Calculated properties

Ge3Si6C (R3m) (+1% (0001) biaxial strain) was studied in GFN1-xTB (tight binding), where its DOS near EF (about ±0.2 eV) equals 0.073 states/eV per atom. Within DFT (r2SCAN), LiCoN (Pmn2_1) (+4.5% (010) biaxial strain) is found to have a distance from lithium to the furthest atom in its first coordination sphere of 2.039 Å and a (010) out-of-plane strain of -3.557 %.